Calculations on an In atom (bonded to 4 O and 1 H; to 5 O without the defect; 2.06 Å from the defect) at an O vacancy holding one H (charge +1; as H on metal; the missing O was bonded to 2 In and 2 Zn; nearest metals In at 1.9 Å, In at 2.4 Å, Zn at 2.8 Å, Zn at 2.8 Å and Zn at 3.0 Å) in amorphous InGaZnO$_4$ quenched at 270 K/ps with r2SCAN (remark: not checked against measurements; a learned potential made the glass; without the cell's charged background, about 0.2 eV higher per unit of positive charge; with the core hole its sign may differ) yield an In 1s BE shift (initial state only) vs. mean In BE of the defect-free film of 0.65 eV and an initial-state ΔBE(In 1s) vs. the same atom without the defect of 0.17 eV. Calculations on the band of the C-C stretch of CH3 bonded to C (mixed with the wag of CH2 bonded to C and Si; one mode per cell) at the reacting site after the step O-H* + Si(nPr)Cl3 → O-Si(nPr)Cl2* + HCl on hydroxylated (101) face of α-cristobalite SiO$_2$ with 4.9 OH nm⁻² present as single silanols (simulation cell of 1.6 nm²) with PBEsol (remark: the product may have lower forms) yield a mean length of the bonds involved in the stretch of 1.521 Å.